DFT results

Q: What does rev-vdW-DF2 give for gaseous Ti2(OiPr)4Cl4 (from the crystal structure (P21/c, Z = 2, primitive cell))?
A: The lowest harmonic wavenumber is 13 cm-1.

Q: What does rev-vdW-DF2 give for gaseous Ga(iPr-guan)3 (of the crystal in space group P-1, Z = 2 (primitive cell), hypothetical packing adopted from the In analogue)?
A: The lowest harmonic wavenumber is 43 cm-1.

Task: estimate the rev-vdW-DF2 result for gaseous Co(cod)(C5H5) (from the crystal structure (P21/c, Z = 4, primitive cell)).
Answer: lowest harmonic wavenumber 11 cm-1

Task: estimate the rev-vdW-DF2 result for gaseous Fe(tmeda)(hfac)2 (from the crystal structure (C2/c, Z = 2, primitive cell)).
Answer: lowest harmonic wavenumber 7 cm-1

Task: estimate the rev-vdW-DF2 result for gaseous OsC8F6HN2O3, the monomer of Os2(C5HF6N2)2(CO)6 (C5HF6N2 has SMILES FC(F)(F)c1cc(C(F)(F)F)[n-]n1) (from the crystal structure (P-421m, Z = 2, primitive cell)).
Answer: lowest harmonic wavenumber 14 cm-1